First-principles data

1. Zn₅Mn₄O₉ (space group No. 36), partner: Pt(111), face: (1 0 0): a learned potential, on a structure that it relaxed and DFT didn't MLIP work of adhesion Wad with Pt(111) (MLIP-relaxed structure, no DFT relaxation) 1.51 J/m^2, wetting ratio with the platinum (111) surface predicted by a machine-learning force field on a geometry optimised by that force field and not by DFT 0.35, specific interfacial energy with the (111) face of platinum from an ML force field (geometry optimised by the force field rather than DFT) 1.90 J/m^2